Calculated properties

Formula & Case & Method & Remark & Result \\
\hline
the reaction Co(Me-amd)2(g) + 5/7 Si2H6(g) → Co(s) + 10/7 [CH3][N]1[SiH]2[N]([CH3])[C]12[CH3](g) + 8/7 CH2NH(g) + 8/7 CH4(g) & Me-amd: N,N'-dimethylacetamidinate & optB88-vdW//rev-vdW-DF2 & this method missed its lab check, putting depositions too far uphill & electronic reaction energy -0.19 eV; reaction free energy with each gas at 1 bar (200 °C) -1.51 eV; reaction free energy with each gas at 1 bar (300 °C) -1.79 eV; reaction free energy with each gas at 1 bar (400 °C) -2.06 eV \\
bare, unpassivated (10-10) GaN & Cl atom (bonded to Al, and to Ga of the surface; one of 2 alike) of intact adsorbed AlCl3, areal coverage of 1.01 per square nanometer & HSE06 ΔSCF on r²SCAN+rVV10 geometries & its lab check passed, but had no case like this; at best metastable, as a reacted form is lower & core-level Cl 2p3/2 binding energy (from the vacuum level of the adsorbate-free surface, calibrated to one measured line) 203.96 eV \\
gas-phase dissociative ionization e⁻ + Te(OH)(OtBu) → Te(OH)⁺ + OtBu + 2 e⁻ & - & CCSD(T)//ωB97X-D3(BJ) & not checked against measurements & thermochemical threshold energy at 0 K 11.14 eV \\
Si-N bond breaking by H3PO4(aq) plus H3O⁺(aq) in SiCN modeled as a Si(CH3)3-NHSiH3 cluster & with 3 extra waters treated explicitly, 1 mol L⁻¹ preassembled etchant, direct pathway involving no adduct & ωB97M-V/SMD//B3LYP-D4 & this method missed its lab check & Gibbs energy of the reactant complex relative to the separated reactants (25 °C) -7.3 kJ/mol; Gibbs energy of the transition state relative to the separated reactants (Si-O forms, Si-N breaks and H transfer, 25 °C) 18.7 kJ/mol; Gibbs energy of the product complex relative to the separated reactants (25 °C) -59.6 kJ/mol \\